- monoclinic HfO2 in P21/c, interstitial Hf, charge +3, spin 1/2, about C1 symmetry, nucleus: O with 3 Hf at 2.00 to 2.08 Å, 3.98 Å from the atom with the most spin: PBEsol on HSE06 geometries ¹⁷O A$_{iso}$ -0.53 MHz, ¹⁷O axial hyperfine parameter b with A∥ = a + 2b -2.83 MHz, ¹⁷O quadrupolar coupling constant C$_{Q}$ -1.06 MHz, Voronoi spin population of the atom 0.021 electrons
- quartz (silicon dioxide) in P3$_{2}$21, Ge$_\text{Si}$ defect, charge -1, spin 1/2, about C1 symmetry, nucleus: O with 1 Si at 1.59 Å and 1 Ge at 1.80 Å, 1.8 Å from the atom with the most spin: r²SCAN on HSE06 geometries (remark: a lower, rearranged state exists; in a test radical the isotropic part was over 25% off the all-electron value) ¹⁷O A$_{iso}$ -42.9 MHz, ¹⁷O axial hyperfine parameter b with A∥ = a + 2b -4.70 MHz
- alpha-Al2O3 in R-3c, As on O's site, charge 0, spin 1/2, about C2 symmetry, nucleus: O with 4 Al at 1.86 to 2.05 Å, 2.74 Å from the atom with the most spin, mean of 2 alike: DFT-HSE06 ¹⁷O A$_{iso}$ -12.3 MHz, ¹⁷O axial hyperfine parameter b with A∥ = a + 2b -4.47 MHz, ¹⁷O quadrupolar coupling constant C$_{Q}$ 3.50 MHz, quadrupole asymmetry parameter 0.20, Voronoi spin population of the atom 0.030 electrons, integrated s spin density inside the atomic PAW sphere 0.002 electrons